[HSE06] monoclinic hafnium oxide, substitutional Sc on the Hf site paired with substitutional Sc on the Hf site: association energy for Sc_Hf⁰ + Sc_Hf⁰ -> (Sc_Hf-Sc_Hf)⁰ (positive means attraction) = 1.21 eV, association energy for Sc_Hf⁻¹ + Sc_Hf⁻¹ -> (Sc_Hf-Sc_Hf)⁻² (positive means attraction) = -0.18 eV
[HSE06] diamond cubic Si (space group Fd-3m), B on Si's site next to Ga on Si's site: association energy for B_Si⁻¹ + Ga_Si⁻¹ + 2 h⁺ -> (B_Si-Ga_Si)⁰ (positive means attraction) = 0.20 eV, association energy for B_Si⁻¹ + Ga_Si⁻¹ + h⁺ -> (B_Si-Ga_Si)⁻¹ (positive means attraction) = -0.02 eV, association energy for B_Si⁻¹ + Ga_Si⁻¹ -> (B_Si-Ga_Si)⁻² (positive means attraction) = -0.42 eV
[HSE06] monoclinic zirconia (space group P21/c), substitutional Sr on the Zr site paired with H in an interstitial position: association energy for Sr_Zr⁻² + H_i⁺¹ -> (Sr_Zr-H_i)⁻¹ (positive means attraction) = 0.68 eV, association energy for Sr_Zr⁻² + H_i⁻¹ -> (Sr_Zr-H_i)⁻³ (positive means attraction) = -0.07 eV
[HSE06] bixbyite In2O3 (space group Ia-3), Mg on In's site next to Sn on In's site: association energy for Mg_In⁰ + Sn_In⁺¹ -> (Mg_In-Sn_In)⁺¹ (positive means attraction) = 0.17 eV, association energy for Mg_In⁻¹ + Sn_In⁺¹ -> (Mg_In-Sn_In)⁰ (positive means attraction) = 0.41 eV